First-principles data

| compound | space group | case | method | result |
|---|---|---|---|---|
| monoclinic Mg5In | C2/m | Al replacing Mg (site 3 of 3), 1 out of 45 | mBEEF | density of states within about 0.4 eV of the Fermi energy 0.386 states/eV per atom |
| Rh2PdSn | I4/mmm | neutral Pd vacancy, 32-atom cell, from the pure elements | GGA-PBEsol | E_form 1.2 eV |
| trigonal CoAl3 | P-3m1 | (11-20) surface, d_slab = 8.4 Å | r²SCAN | density of states within about 0.2 eV of the Fermi energy 0.549 states/eV per atom; electron spin polarization in an energy window around EF -18.25 %; maximum atom-resolved spin moment 1.322 μ_B |
| Be3ZnTe4 | P-43m | Ga substituting for Be, 1 in 12 | GGA-PBEsol | net magnetic moment of the simulation cell (spin only) 0.926 μ_B; maximum atom-resolved spin moment 0.203 μ_B |
| rhombohedral Cd4Hg2SSe5 | R3 | neutral F in an interstitial position, relative to the pure elements, supercell of 24 atoms | GGA-PBEsol | E_form -1.7 eV |
| NbV3S8 | Imm2 | - | rVV10 | volume per atom 18 Å³ per atom |
| monoclinic Ca2Cr3O8 | C2/m | neutral Cr-on-Ca antisite, 26-site supercell | vdW-DF-cx | density of states within about 0.4 eV of the Fermi energy 0.474 states/eV per atom; electron spin polarization in an energy window around EF 99.98 %; net magnetic moment of the simulation cell (spin only) 16 μ_B; maximum atom-resolved spin moment 2.740 μ_B |
| trigonal InSnVBr6 | P312 | Tl replacing In, 1 out of 6 | LDA | net magnetic moment of the simulation cell (spin only) 12 μ_B; maximum atom-resolved spin moment 2.418 μ_B |